First-principles data

When N on Te's site in CuGa3As2Te2 (P-4m2) (in the growth that favours it most) is calculated with r2SCAN+rVV10 with HSE06 band edges, the formation energy with Fermi level in mid gap is 1.99 eV. We ran r2SCAN with HSE06 band edges on F on O's site in perovskite YGaO3 (Pnma) (site 8d at 0.2 0.55 0.7, in the growth that favours it most) and found that its formation energy with Fermi level in mid gap is 0.10 eV. When interstitial H in chalcopyrite GaAlP$_2$ (in the growth that favours it most) is calculated with r2SCAN with HSE06 band edges, the formation energy with Fermi level in mid gap is 2.20 eV. We ran r2SCAN+rVV10 with HSE06 band edges on F vacancy in Sc2CF2 (P-3m1) (in the growth that favours it most) and found that its formation energy with Fermi level in mid gap is -0.09 eV. We ran r2SCAN with HSE06 band edges on a Ge-for-Sb substitution in half-Heusler ZrRhSb (in the growth that favours it most) and found that its formation energy with Fermi level in mid gap is 0.12 eV. We ran r2SCAN+rVV10 with HSE06 band edges on a Br-for-Se substitution in tetragonal Cu$_2$MoSe$_4$ (P$\bar{4}$2m, No. 111) (in the growth that favours it most) (remark: further charges may be stable) and found that its formation energy with Fermi level in mid gap is 1.45 eV. When interstitial H in Cd4Al6MoO16 (I-43m) (in the growth that favours it most) is calculated with r2SCAN with HSE06 band edges, the formation energy with Fermi level in mid gap is -0.25 eV. We ran r2SCAN+rVV10 with HSE06 band edges on an O vacancy defect in monoclinic C$_8$H$_8$O$_2$ (P2$_1$/c, No. 14) (site 4e at 0.11 0.05 0.87, in equilibrium with the phases into which the crystal would decompose) (remark: Its formation energy is below zero at every Fermi level, so either the crystal takes up this defect in bulk, or a competing phase that would limit it isn't listed) and found that its formation energy with Fermi level in mid gap is -0.12 eV.